{"compound": "AgIn3P2Te2", "space_group": "P-4m2", "system": "Ge substituting for P, 25% Ge", "method": "r²SCAN+rVV10", "calculated largest energy gap near the Fermi level [eV]": 0.420, "calculated occupied-unoccupied gap [eV]": 0.000}